GGA-PBEsol gives orthorhombic CdHg2S3 (Imm2) (remark: without LO-TO splitting) a highest phonon wavenumber at q = 0 (without LO–TO splitting) of 285 1/cm.
r2SCAN+rVV10 predicts that NbSn3S8 (P-3m1) (remark: without LO-TO splitting) has a highest phonon wavenumber at q = 0 (without LO–TO splitting) of 341 1/cm.
r²SCAN predicts that monoclinic Ba4SiGeS4Se4 (Pm) (uniaxial [010] strain of -0.75%) (remark: without LO-TO splitting) has a highest phonon wavenumber at q = 0 (without LO–TO splitting) of 521 1/cm.
r²SCAN gives tetragonal AgCu8 (I4/mmm) ((001) in-plane biaxial strain of +2.4%, no out-of-plane cell relaxation) (remark: without LO-TO splitting) a highest phonon wavenumber at q = 0 (without LO–TO splitting) of 228 1/cm.